Simulation summary

- bare RuAl(110) surface, surface Ru atom (bonded to 6 Al and 4 Ru, and to Cl of the adsorbate; 0.1 Å above the adsorbate-free surface's top heavy atom; one of 2 alike) beside intact adsorbed BCl3, surface concentration Γ = 1.00 nm⁻²: r²SCAN+rVV10 (remark: at best metastable, as a reacted form is lower) smallest bonded Ru–Al distance 2.58 Å, longest Ru-Al bond distance 2.62 Å, shortest Ru–Ru bond length 2.99 Å, length of the longest ruthenium–ruthenium bond 3.03 Å, length of the Ru-Cl bond to the adsorbed species 2.55 Å